First-principles data

r²SCAN+rVV10 gives Y3Bi2Sb [P-3m1] an unscreened plasma frequency of 2.25 eV, a √⟨v_F²⟩ of 7.18 ×10⁵ m/s, an electrical resistivity times electron MFP of 71.6 ×10⁻¹⁶ Ω m², a min. plasma freq. of 2.22 eV, a maximum plasma energy ħω_p of 2.26 eV and an electrical resistivity times electron mean free path (ρ·λ) for transport along the best axis of 70.6 ×10⁻¹⁶ Ω m².
r2SCAN gives CaRuO3 [R-3] a formation energy per atom of -1.99 eV per atom.